DFT results

We ran r2SCAN+rVV10 on a Pbcn HfO2 (011) slab in vacuum (8 cation layers) (indices based on a 4.9 × 5.7 × 5.2 Å unit cell, bare surfaces) (remark: not checked against measurements) and found that its E_surf (mean of both faces) is 2.07 J/m^2, its energy difference E − E_m (m: bulk monoclinic P21/c phase) is 732.5 meV per cation, its E(parent bulk) − E(monoclinic P21/c bulk) is 120.4 meV per cation and its absolute difference in E_vac between the top and bottom surfaces is 0.00 eV.